DFT results

[r²SCAN] (112̄0) MgHfAs₂ surface (R3m, rhombohedral), 3.8 Å thick: average nearest-neighbor distance ⟨d_NN⟩ = 2.567 Å, slab thickness between the outermost nuclei = 2.567 Å, smallest interatomic separation = 2.561 Å
[HSE06] (110) Ag₂SnTiS₄ surface (Pmn2₁, orthorhombic), 10.5 Å thick: average nearest-neighbor distance ⟨d_NN⟩ = 2.366 Å, slab thickness between the outermost nuclei = 10.46 Å, smallest interatomic separation = 2.195 Å
[r²SCAN] (110) Mg₄ZnIn₅ surface (P4/mmm, tetragonal), 6.7 Å thick: average nearest-neighbor distance ⟨d_NN⟩ = 3.075 Å, slab thickness between the outermost nuclei = 4.875 Å, smallest interatomic separation = 2.878 Å
[r²SCAN] (010) Sr₂AgGa surface (Amm2, orthorhombic), 6.8 Å thick: average nearest-neighbor distance ⟨d_NN⟩ = 2.957 Å, slab thickness between the outermost nuclei = 4.583 Å, smallest interatomic separation = 2.636 Å
[r²SCAN] (010) Zr₈N₂O surface (C2/m, monoclinic), 11.5 Å thick: average nearest-neighbor distance ⟨d_NN⟩ = 2.192 Å, slab thickness between the outermost nuclei = 10.82 Å, smallest interatomic separation = 2.141 Å
[r²SCAN] Y4AuAl3 (P4/mmm), (110) surface, 5.0 Å film: average nearest-neighbor distance ⟨d_NN⟩ = 3.008 Å, slab thickness between the outermost nuclei = 3.330 Å, smallest interatomic separation = 2.882 Å
[r²SCAN] (100) CaRuBN surface (P4/nmm, tetragonal), 5.4 Å thick: average nearest-neighbor distance ⟨d_NN⟩ = 1.839 Å, slab thickness between the outermost nuclei = 3.499 Å, smallest interatomic separation = 1.327 Å
[r²SCAN] (101̄0) La₃IrNi₂Sn₃ surface (P6̄2m, hexagonal), 6.4 Å thick: average nearest-neighbor distance ⟨d_NN⟩ = 2.738 Å, slab thickness between the outermost nuclei = 5.083 Å, smallest interatomic separation = 2.584 Å